Calculated properties

Crystal & System & Functional & Remark & Result \\
\hline
(1,5-cyclooctadiene)(ethylcyclopentadienyl)iridium adsorbed on Ir(111), with a quarter layer of O in fcc hollows (2×2) & coverage 0.98 per nm², intact & rev-vdW-DF2 & not checked against measurements & binding energy to the surface (negative if bound) -1.49 eV \\
Mo(C$_6$H$_6$)$_2$ on the Co(0001) surface covered by one monolayer of H occupying fcc threefold hollows & coverage 1.19 per nm², intact & rev-vdW-DF2 & not checked against measurements & binding energy to the surface (negative if bound) -0.91 eV \\
Ni/Si-terminated NiSi(111) with adsorbed Si$_3$H$_8$ & - & RPBE//rev-vdW-DF2 & the same calculation in rev-vdW-DF2 missed its lab check; some starts fell apart, so it may be short-lived & ΔE$_{ads}$ (negative for stable adsorption) 0.28 eV; energy of formation from SiH$_4$(g) and H$_2$(g) 0.48 eV \\
InCl3 adsorbed on bare wurtzite ZnO(10-10) & coverage 0.75 per nm², intact & rev-vdW-DF2//r2SCAN+rVV10 & not checked against measurements; counts from the monomer, though the vapour can be largely dimers & binding energy to the surface (negative if bound) -3.03 eV \\